With r²SCAN+U shifted to the HSE06 gap, we obtain for BaFe(AsO4)2 [C2/m] a refractive index at 589 nm in a direction 3° from the b axis of 2.32, a 589 nm refractive index along an indicatrix axis inclined at 38° to a of 2.57 and a refractive index at 589 nm at 45° to the c axis of 2.72.

With r2SCAN meta-GGA, we obtain for Ni<sub>2</sub>LaGe [Pmma] a ρλ along the worst axis of 18.2 ×10⁻¹⁶ Ω m².

Calculations on Fr2Cu3SnF12 [R-3m] with r²SCAN+U yield a Cu–F nearest-neighbor distance of 1.90 Å, a Sn–F nearest-neighbor distance of 1.98 Å and a Fr–F nearest-neighbor distance of 3.16 Å.

Calculations on MnZnMg<sub>30</sub>O<sub>32</sub> [P4/mmm] with r²SCAN+U yield a Mg–O nearest-neighbor distance of 2.05 Å, a Zn–O nearest-neighbor distance of 2.12 Å and a Mn–O nearest-neighbor distance of 2.16 Å.